Computed values

barium iridium arsenide (BaIrAs2) in Cmcm, no. 63, (001) surface plane, t_film = 4.5 Å
functional: r2SCAN+D3(BJ)
work function: 2.85 eV

Ba4Mg4AsP3O2 in Amm2, no. 38
functional: HSE06
crystallographic density Dx: 4.439 g/cc
average nearest-neighbor distance: 2.523 Å
lattice parameter along the a axis: 6.151 Å
b-axis lattice constant: 6.151 Å
cell length c: 16.73 Å
average distance from As to its 8 nearest neighbors: 3.042 Å

intermetallic LaPt4Ag in F-43m, no. 216, zinc substitutional on silver (Zn_Ag), substitution level 1/8
functional: r2SCAN+rVV10
substitution energy E_sub: -0.26 eV

CsC2O2 in C2/m, no. 12, neutral native cesium interstitial (Cs_i), 40-atom host supercell
functional: WC
net spin magnetisation per cell: 1 μ_B
highest spin magnetic moment among all atomic sites: 0.136 μ_B

intermetallic AuCuIn4 in P4/mmm, no. 123
functional: PBEsol
formation energy: -0.13 eV per atom

intermetallic Pd3CuIn2 in P4/mmm, no. 123
functional: PET-OMat-S (machine-learned potential)
elastic stiffness constant C44: 46.77 GPa
ν_VRH: 0.421

strontium aluminum tin silicide (Sr9Al8SnSi18) in C2/m, no. 12, two solute atoms far from each other
functional: PBEsol
density of states within about 0.4 eV of the Fermi energy: 0.240 states/eV per atom
binding energy Eb of the defect pair (negative for attraction): 0.098 eV

distrontium silicate (Sr2SiO4) in P2_1/m, no. 11, (010) surface plane, t_film = 14.2 Å
functional: HSE06
VBM depth below vacuum: 6.56 eV